InGaZnO4 (amorphous, quench rate = 3 K/ps), Zn atom (neighbours O at 1.95, 1.98, 2.04 and 2.08 Å; nearest metal Ga at 3.18 Å), undefected host, quenched structure no. 8 by HSE06 ΔSCF on r²SCAN geometries (remark: not checked against measurements; a learned potential made the glass) => Zn 2p core-level binding energy shift relative to the Zn average in the defect-free film 0.15 eV